Computed values

According to DFT (PBEsol), the band of the Hf-O stretch of O bonded to Hf and Si (mixed with the symmetric Si-Cl stretch of Cl bonded to Si; skeletal bend at Si bonded to three Cl and O; one mode per cell) at the reacting site after the step Hf-O-H* + SiCl4 → Hf-O-SiCl3* + HCl (earlier: HfCl4 binds at O-H and loses Cl as HCl, then H2O replaces the grafted group's Cl with OH, releasing HCl (three times)) on α-cristobalite SiO2(101) surface with 4.9 single silanol groups per nm² (1.6 nm² cell) (remark: not checked against measurements; another conformer than in r2SCAN+rVV10; a dipole slope is far from the other methods'; the product may have lower forms; rough, from few k-points) has an infrared intensity (per cell, summed over both in-plane directions) of 44 km/mol.